Simulation summary

## SnRh₂Y (P4/mmm), 119Sn Mössbauer spectroscopy
r2SCAN results
Sn IS vs. CaSnO₃ or SnO₂: 1.59 mm/s
Sn quadrupole splitting: -0.79 mm/s
electric field gradient (EFG) V_zz at tin nuclei: 9.56 ×10²¹ V/m²
asymmetry parameter of the electric field gradient at Sn: 0.00

## anatase-type tin dioxide, 119Sn Mössbauer spectroscopy
r2SCAN results
Sn IS vs. CaSnO₃ or SnO₂: 0.04 mm/s
Sn quadrupole splitting: 0.17 mm/s
electric field gradient (EFG) V_zz at tin nuclei: -2.06 ×10²¹ V/m²
asymmetry parameter of the electric field gradient at Sn: 0.00

## N₂H₈SnF₆ (P3̄m1), 119Sn Mössbauer spectroscopy
r²SCAN+rVV10 results
Sn IS vs. CaSnO₃ or SnO₂: -0.25 mm/s
Sn quadrupole splitting: -0.15 mm/s
electric field gradient (EFG) V_zz at tin nuclei: 1.81 ×10²¹ V/m²
asymmetry parameter of the electric field gradient at Sn: 0.00

## SnLi₄SiO₆ (C2), 119Sn Mössbauer spectroscopy
r2SCAN results
Sn IS vs. CaSnO₃ or SnO₂: 0.17 mm/s
Sn quadrupole splitting: -0.48 mm/s
electric field gradient (EFG) V_zz at tin nuclei: 5.77 ×10²¹ V/m²
asymmetry parameter of the electric field gradient at Sn: 0.05